With r2SCAN+rVV10 and r2SCAN, we obtain for rhombohedral ordered Cd₀.₈Zn₀.₂Te [No. 160] a wavenumber of the most intense Raman band of 109 cm⁻¹, a Raman peak area percent (strongest line) of 23, an absolute Raman efficiency of the dominant peak of 73 ×10⁻⁹ per cm per sr, a combined scattering efficiency of all Raman-active modes of 310 ×10⁻⁹ per cm per sr and an average high-frequency dielectric constant ε_∞ of 7.61.
With r2SCAN+rVV10 and r2SCAN, we obtain for trigonal ordered MoSe₁.₅S₀.₅ [No. 156] a wavenumber of the most intense Raman band of 246 cm⁻¹, a Raman peak area percent (strongest line) of 37, an absolute Raman efficiency of the dominant peak of 2100 ×10⁻⁹ per cm per sr, a combined scattering efficiency of all Raman-active modes of 5500 ×10⁻⁹ per cm per sr and an average high-frequency dielectric constant ε_∞ of 12.69.
With r²SCAN, we obtain for scheelite-type SrZnF₄ a wavenumber of the most intense Raman band of 479 cm⁻¹, a Raman peak area percent (strongest line) of 27, an absolute Raman efficiency of the dominant peak of 11 ×10⁻⁹ per cm per sr, a combined scattering efficiency of all Raman-active modes of 41 ×10⁻⁹ per cm per sr and an average high-frequency dielectric constant ε_∞ of 2.22.
With r2SCAN+rVV10 and r2SCAN, we obtain for Sr4SbAsO [I4mm] a wavenumber of the most intense Raman band of 99 cm⁻¹, a Raman peak area percent (strongest line) of 53, an absolute Raman efficiency of the dominant peak of 280 ×10⁻⁹ per cm per sr, a combined scattering efficiency of all Raman-active modes of 540 ×10⁻⁹ per cm per sr and an average high-frequency dielectric constant ε_∞ of 6.89.